Computed values

- strained Si (ε = +0.44%) doped to N_B = 1 × 10¹³ cm⁻³: VASP (PBEsol) (remark: the next with an even envelope) energy gap to the next level 25.9 meV
- GaAs with 1.2×10¹⁴ cm⁻³ Ge at +0.44% strain: effective-mass theory with HSE06 parameters and dopant level (remark: the next with an even envelope) energy gap to the next level 18.8 meV
- Si with 1×10¹⁶ cm⁻³ Ga at +0.6% strain: VASP (r2SCAN) (remark: the next with an even envelope) energy gap to the next level 30.4 meV
- GaP doped with magnesium to 1.2×10¹⁶ cm⁻³ and strained by +0.43%: VASP (r2SCAN) (remark: the next with an even envelope) energy gap to the next level 24.8 meV
- strained Si (ε = +0.3%) doped to N_Al = 4 × 10¹³ cm⁻³: effective-mass theory with HSE06 parameters and dopant level (remark: the next with an even envelope) energy gap to the next level 21.8 meV